First-principles data

With PET-OMat-S (machine-learned potential), we obtain for MnNbGe₂ (P2₁, monoclinic) a lowest optical phonon at the zone centre (negative if imaginary) of 94.86 cm⁻¹.

With PBE, we obtain for CuLi₂Sn (Fm3̄m, cubic) a lowest optical phonon at the zone centre (negative if imaginary) of 73.39 cm⁻¹.

Calculations on Fe₂Co₅Pt₃ (P3m1, trigonal) with EAM (force field) yield a lowest optical phonon at the zone centre (negative if imaginary) of 33.87 cm⁻¹.

Calculations on cubic LaAlO₃ (+2% strain along the [110] axis, no transverse cell relaxation) with PBE yield a lowest optical phonon at the zone centre (negative if imaginary) of 103.5 cm⁻¹.